Calculated properties

[r2SCAN+rVV10 on rev-vdW-DF2 geometries] pristine TiN(100), ordered monolayer of the thiol C6H6S (R-SH → RS* + ½ H2, R = phenyl), coverage 3.2 molecules nm⁻², 2 per surface cell (remark: this kind of calculation missed its lab check; such changes were mostly too negative): work function change upon coating = 1.21 eV
[rev-vdW-DF2] bare m-ZrO2(-111) surface, ordered monolayer of the phosphonic acid C10H6F17O3P (R-PO(OH)2 → RPO3H* + H*, R = 1H,1H,2H,2H-perfluorodecyl, H* on a surface anion), coverage 3.38 molecules nm⁻², 3 per surface cell (remark: this kind of calculation missed its lab check; such changes were mostly too negative; protons moved, so the layer isn't quite the equation's product): work function shift ΔΦ on coating (vacuum-level step, excluding band bending) = 0.46 eV
[optB88-vdW on rev-vdW-DF2 geometries] bare anatase TiO2(101), ordered monolayer of the carboxylic acid C9H18O2 (R-COOH → RCOO* + H*, R = octyl, H* on a surface anion), 5.17 molecules per nm², 2 per cell (remark: this kind of calculation missed its lab check; such changes were mostly too negative): work function shift ΔΦ on coating (vacuum-level step, excluding band bending) = -1.10 eV
[optB88-vdW on rev-vdW-DF2 geometries] bare Cu(100), ordered monolayer of the sulfonic acid C12H26O3S (R-SO3H → RSO3* + ½ H2, R = dodecyl), 4.51 molecules per nm², 2 per cell (remark: this kind of calculation missed its lab check; such changes were mostly too negative; noisy by about 0.05 eV): work function change upon coating = -1.18 eV
[BEEF-vdW on rev-vdW-DF2 geometries] alpha-phase Al2O3 with a clean exposed (0001) plane, ordered monolayer of the phosphonic acid C12H24F3O3P (R-PO(OH)2 → RPO3H* + H*, R = 12,12,12-trifluorododecyl, H* on a surface anion), coverage 2.56 molecules nm⁻², 1 per surface cell (remark: this kind of calculation missed its lab check; such changes were mostly too negative; protons moved, so the layer isn't quite the equation's product; includes a rearrangement of the surface): work function shift ΔΦ on coating (vacuum-level step, excluding band bending) = 0.43 eV
[optB88-vdW on rev-vdW-DF2 geometries] bare m-HfO2(001) surface, ordered monolayer of the amine C4H11N (R-NH2 → RNH2*, R = butyl), coverage 3.79 molecules nm⁻², 1 per surface cell (remark: this kind of calculation missed its lab check; such changes were mostly too negative): work function shift ΔΦ on coating (vacuum-level step, excluding band bending) = -2.52 eV
[optB88-vdW on rev-vdW-DF2 geometries] pristine Cu2O(111), ordered monolayer of the amine C6H7N (R-NH2 → RNH2*, R = phenyl), coverage 4.84 molecules nm⁻², 3 per surface cell (remark: this kind of calculation missed its lab check; such changes were mostly too negative; a non-stoichiometric surface may be more stable; not every molecule is bonded to the surface; includes a rearrangement of the surface): work function shift ΔΦ on coating (vacuum-level step, excluding band bending) = -1.67 eV
[r2SCAN+rVV10 on rev-vdW-DF2 geometries] pristine Mo(110), ordered monolayer of the phosphonic acid C11H25O4P (R-PO(OH)2 → RPO3H* + ½ H2, R = 11-hydroxyundecyl), coverage 4.77 molecules nm⁻², 1 per surface cell (remark: this kind of calculation missed its lab check; such changes were mostly too negative): work function change upon coating = -2.41 eV
[rev-vdW-DF2] bare m-WO3(001) surface, ordered monolayer of the phosphonic acid C8H19O3P (R-PO(OH)2 → RPO3H* + H*, R = octyl, H* on a surface anion), coverage 3.69 molecules nm⁻², 2 per surface cell (remark: this kind of calculation missed its lab check; such changes were mostly too negative; protons moved, so the layer isn't quite the equation's product): work function shift ΔΦ on coating (vacuum-level step, excluding band bending) = -2.05 eV
[optB88-vdW on rev-vdW-DF2 geometries] pristine Co(0001), ordered monolayer of the phosphonic acid C4H11O3P (R-PO(OH)2 → RPO3* + H2, R = butyl), coverage 3.17 molecules nm⁻², 1 per surface cell (remark: this kind of calculation missed its lab check; such changes were mostly too negative; noisy by about 0.05 eV): work function change upon coating = -1.26 eV
[rev-vdW-DF2] pristine W(110), ordered monolayer of the sulfonic acid C10H5F17O3S (R-SO3H → RSO3* + ½ H2, R = 1H,1H,2H,2H-perfluorodecyl), coverage 2.83 molecules nm⁻², 1 per surface cell (remark: this kind of calculation missed its lab check; such changes were mostly too negative): work function change upon coating = -1.98 eV
[r2SCAN+rVV10 on rev-vdW-DF2 geometries] pristine Ru(0001), ordered monolayer of the alkyne C14H26 (R-C≡CH → RCC* + ½ H2, R = dodecyl), coverage 5.29 molecules nm⁻², 1 per surface cell (remark: this kind of calculation missed its lab check; such changes were mostly too negative): work function change upon coating = -1.52 eV